First-principles data

[rev-vdW-DF2] dried amorphous SiO₂ surface exposing strained silicon atoms and bearing 1.4 free OH groups per square nanometer, band of the symmetric C-H stretch of CH3 bonded to Si (3 modes per cell) at the reacting site after the step O-H* + SiMe3(NMe2) → O-SiMe3* + HNMe2, 1.5 nm² cell (remark: such values missed their lab check in r2SCAN+rVV10; one small patch, and a learned potential made the glass; the product may have lower forms): ω_harm (intensity-weighted mean) = 2936 cm⁻¹